{"formula": "GeAsTe glass (atomic ratio Ge:As:Te = 34:26:40)", "xc": "r2SCAN+D3", "remark": "a learned potential made the glass", "formation energy [eV/atom]": 0.0815}
{"formula": "amorphous Nb36Ta34Zr30 oxide", "xc": "r2SCAN with HSE06's shift", "remark": "a learned potential made the glass", "calculated Tauc gap [eV]": 4.30, "refractive index at 633 nm": 2.189}
{"formula": "Si31Mg9.9B2.2O20.5N36.4 glass", "xc": "r2SCAN with HSE06's shift", "remark": "a learned potential made the glass", "calculated Tauc gap [eV]": 4.84, "refractive index at 633 nm": 1.873}
{"formula": "Al13.6Y12.8Zr11.3O62.3 glass", "xc": "DFT (r2SCAN)", "remark": "a learned potential made the glass", "static dielectric constant": 16.2}
{"formula": "Si17.2P8.6Ti6.1O68.1 glass", "xc": "r2SCAN+rVV10", "remark": "a learned potential made the glass", "density [g/cm³]": 2.544, "Young's modulus [GPa]": 68.3, "mean coordination of the cations": 4.21, "mean bond length [Å]": 1.658, "formation energy [eV/atom]": -2.84}
{"formula": "GeSbSe glass (atomic ratio Ge:Sb:Se = 14:25:61)", "xc": "a learned potential", "density [g/cm³]": 4.739, "number density [atoms/nm³]": 32.15, "mean coordination": 2.64}
{"formula": "Zn23Sn18O59 glass", "xc": "DFT (r2SCAN)", "remark": "a learned potential made the glass", "static dielectric constant": 14.1}
{"formula": "amorphous Al51La34Ta15 oxide", "xc": "DFT (r2SCAN)", "remark": "a learned potential made the glass", "static dielectric constant": 15.5}
{"formula": "In16.9Sn12Al8.6O62.4 glass", "xc": "DFT (r2SCAN)", "remark": "a learned potential made the glass", "static dielectric constant": 14.7}
{"formula": "Sn20.7Ga7Zn5.9In3.3O63 glass", "xc": "r2SCAN with HSE06's shift", "remark": "a learned potential made the glass", "calculated Tauc gap [eV]": 2.39, "refractive index at 633 nm": 2.046}
{"formula": "SiN0.149 glass (density 2.555 g/cm³)", "xc": "r2SCAN+rVV10", "remark": "a learned potential made the glass", "Young's modulus [GPa]": 131, "mean bond length [Å]": 2.230, "formation energy [eV/atom]": 0.0480, "pressure [GPa]": 1.9}
{"formula": "Si32.1Y7.3Ca3.4O14.3N42.9 glass", "xc": "DFT (r2SCAN)", "remark": "a learned potential made the glass", "static dielectric constant": 10.3}
{"formula": "Si23Al12.4O64.6 glass", "xc": "r2SCAN+rVV10", "remark": "a learned potential made the glass", "density [g/cm³]": 2.412, "Young's modulus [GPa]": 83.6, "mean coordination of the cations": 4.07, "mean bond length [Å]": 1.678, "formation energy [eV/atom]": -3.00}
{"formula": "amorphous Ti56Ta44 oxide", "xc": "r2SCAN with HSE06's shift", "remark": "a learned potential made the glass", "calculated Tauc gap [eV]": 4.19, "refractive index at 633 nm": 2.287}
{"formula": "Zr29.3Si2.4Al2O66.3 glass", "xc": "DFT (r2SCAN)", "remark": "a learned potential made the glass", "static dielectric constant": 22.5}
{"formula": "Y32.1Si6.6O61.3 glass", "xc": "r2SCAN with HSE06's shift", "remark": "a learned potential made the glass", "calculated Tauc gap [eV]": 5.45, "refractive index at 633 nm": 1.910}
{"formula": "B27.1Si13.3O44.1N15.5 glass", "xc": "DFT (r2SCAN)", "remark": "a learned potential made the glass", "static dielectric constant": 4.05}
{"formula": "amorphous Si69Ca31 oxynitride with 52% N", "xc": "r2SCAN+rVV10", "remark": "a learned potential made the glass", "density [g/cm³]": 2.838, "Young's modulus [GPa]": 115, "mean coordination of the cations": 4.64, "mean bond length [Å]": 2.006, "formation energy [eV/atom]": -2.10}
{"formula": "SiB4.636N3.455 glass (density 1.833 g/cm³)", "xc": "r2SCAN+rVV10", "remark": "a learned potential made the glass", "Young's modulus [GPa]": 112, "mean bond length [Å]": 1.612, "formation energy [eV/atom]": -0.572, "pressure [GPa]": -0.84}
{"formula": "amorphous Si86Zn14 oxide", "xc": "r2SCAN with HSE06's shift", "remark": "a learned potential made the glass", "calculated Tauc gap [eV]": 5.66, "refractive index at 633 nm": 1.502}
{"formula": "Hf24.5Al7.3Ti2.8O65.5 glass", "xc": "r2SCAN+rVV10", "remark": "a learned potential made the glass", "density [g/cm³]": 7.936, "Young's modulus [GPa]": 142, "mean coordination of the cations": 5.89, "mean bond length [Å]": 2.037, "formation energy [eV/atom]": -3.59}
{"formula": "amorphous Sb21Se56Te23", "xc": "r2SCAN+rVV10", "remark": "a learned potential made the glass", "density [g/cm³]": 5.209, "Young's modulus [GPa]": 18.6, "mean bond length [Å]": 2.631, "formation energy [eV/atom]": -0.0444}
{"formula": "amorphous Ca40Al38Si22 oxide", "xc": "DFT (r2SCAN)", "remark": "a learned potential made the glass", "static dielectric constant": 9.45}
{"formula": "GeTeSe glass (atomic ratio Ge:Te:Se = 22:33.5:44.5)", "xc": "r2SCAN+D3", "remark": "a learned potential made the glass", "formation energy [eV/atom]": -0.0660}
{"formula": "Y19.8Hf16.8O63.4 glass", "xc": "r2SCAN with HSE06's shift", "remark": "a learned potential made the glass", "calculated Tauc gap [eV]": 5.48, "refractive index at 633 nm": 2.022}
{"formula": "SiSe glass (atomic ratio Si:Se = 41:59)", "xc": "r2SCAN with HSE06's shift", "remark": "a learned potential made the glass; this method failed a lab check: Tauc gap, between like materials", "calculated Tauc gap [eV]": 2.42}
{"formula": "amorphous Ni66Si27P7", "xc": "DFT (r2SCAN)", "remark": "a learned potential made the glass", "density [g/cm³]": 7.248, "mean coordination": 11.4, "mean bond length [Å]": 2.470, "formation energy [eV/atom]": -0.416}
{"formula": "CoFeNbB glass (atomic ratio Co:Fe:Nb:B = 64:20:10:6)", "xc": "DFT (r2SCAN)", "remark": "a learned potential made the glass", "density [g/cm³]": 8.468, "mean coordination": 12.5, "mean bond length [Å]": 2.544, "formation energy [eV/atom]": 0.0662}
{"formula": "SnInTeSe glass (atomic ratio Sn:In:Te:Se = 11:7:6:76)", "xc": "r2SCAN with HSE06's shift", "remark": "a learned potential made the glass; this method failed a lab check: Tauc gap, between like materials", "calculated Tauc gap [eV]": 1.14}
{"formula": "Hf21.7Te11.7O66.7 glass", "xc": "r2SCAN+rVV10", "remark": "a learned potential made the glass", "density [g/cm³]": 7.671, "Young's modulus [GPa]": 96.6, "mean coordination of the cations": 5.67, "mean bond length [Å]": 2.077, "formation energy [eV/atom]": -2.80}
{"formula": "Zn20.9Hf11.7Ga9.2O58.2 glass", "xc": "DFT (r2SCAN)", "remark": "a learned potential made the glass", "static dielectric constant": 14.7}
{"formula": "GaGeSe glass (atomic ratio Ga:Ge:Se = 28:31:41)", "xc": "r2SCAN+rVV10", "remark": "a learned potential made the glass", "density [g/cm³]": 4.975, "Young's modulus [GPa]": 51.5, "mean coordination": 3.47, "mean bond length [Å]": 2.474, "formation energy [eV/atom]": -0.286}